Calculated properties

Ga$_3$AlP$_2$As$_2$ (Amm2), -2.4% [010] uniaxial strain by DFT-r2SCAN (remark: doubtful: it includes the strain energy of another functional's geometry) -> total energy per atom referenced to zero strain 2.050 meV per atom
SnSi$_5$C$_6$ (P3m1), -3% [1-100] uniaxial strain by MACE-MPA-0 (machine-learned potential) -> total energy per atom referenced to zero strain 11.31 meV per atom, σ (uniaxial, tension positive) -10.44 GPa
BiSbS$_2$ (P3m1), (0001)-plane biaxial strain: +2.4% by PBE+D3(BJ) -> total energy per atom referenced to zero strain 8.035 meV per atom, ⟨σ$_∥$⟩ (tension positive) 2.069 GPa
Sr$_3$SnTi$_2$O$_9$ (Cmmm), (001)-plane biaxial strain: +1.6% by DFT-PBEsol -> total energy per atom referenced to zero strain 6.586 meV per atom, ⟨σ$_∥$⟩ (tension positive) 5.437 GPa
CoFe (P-3m1), (10-10)-plane biaxial strain: -1.5% by MACE-MPA-0 (machine-learned potential) -> total energy per atom referenced to zero strain 2.779 meV per atom, ⟨σ$_∥$⟩ (tension positive) -2.660 GPa
Co$_6$ZrSiGe$_5$ (P6mm), (0001)-plane biaxial strain: +3% by DFT-PBEsol -> total energy per atom referenced to zero strain 23.59 meV per atom, ⟨σ$_∥$⟩ (tension positive) 9.513 GPa
Sc$_2$Ge$_2$Se$_2$S$_3$ (P3m1), (0001)-plane biaxial strain: +1% by PBEsol0 (remark: doubtful: it includes the strain energy of another functional's geometry) -> total energy per atom referenced to zero strain 8.708 meV per atom
α-silicon nitride, (11-20)-plane biaxial strain: +2.4% by PET-MAD-S 1.6+D3(BJ) (machine-learned potential) -> total energy per atom referenced to zero strain 17.08 meV per atom, ⟨σ$_∥$⟩ (tension positive) 10.79 GPa
fluorite CdF2 (Fm-3m), +1.6% biaxial strain in the (111) plane by DFT-PBE -> total energy per atom referenced to zero strain 1.509 meV per atom, ⟨σ$_∥$⟩ (tension positive) 1.303 GPa
Cu$_2$As$_2$O$_7$ (copper(II) pyroarsenate) (C2), (100)-plane biaxial strain: +1% by SevenNet-l3i5 (machine-learned potential) (remark: not the ground state) -> total energy per atom referenced to zero strain 0.903 meV per atom, ⟨σ$_∥$⟩ (tension positive) 1.088 GPa
PdS2 (Pbca), -2% uniaxial strain along [001] by PBE+D3(BJ) (remark: doubtful: the k-mesh, or the interpolation on it, may be too coarse) -> total energy per atom referenced to zero strain 0.684 meV per atom, σ (uniaxial, tension positive) -0.610 GPa
Ni$_2$AlSb (P4mm), (100)-plane biaxial strain: +1.5% by MACE-MPA-0 (machine-learned potential) -> total energy per atom referenced to zero strain 1.450 meV per atom, ⟨σ$_∥$⟩ (tension positive) 0.983 GPa
defect chalcopyrite zinc indium selenide, (001) in-plane biaxial strain of +2.25%, no out-of-plane cell relaxation by DFT-r2SCAN -> total energy per atom referenced to zero strain 6.394 meV per atom, ⟨σ$_∥$⟩ (tension positive) 1.572 GPa
InAlBi$_2$ (P-4m2), (001)-plane biaxial strain: +0.8% by DFT (LDA) -> total energy per atom referenced to zero strain 0.770 meV per atom, ⟨σ$_∥$⟩ (tension positive) 0.445 GPa
GaAlN$_2$ (P3m1), (0001)-plane biaxial strain: +1.5% by DFT-PBEsol -> total energy per atom referenced to zero strain 6.500 meV per atom, ⟨σ$_∥$⟩ (tension positive) 6.329 GPa
Ni$_3$In$_2$S$_2$ shandite, +1.5% [0001] uniaxial strain by PET-MAD-S 1.6 (machine-learned potential) -> total energy per atom referenced to zero strain 1.348 meV per atom, σ (uniaxial, tension positive) 1.778 GPa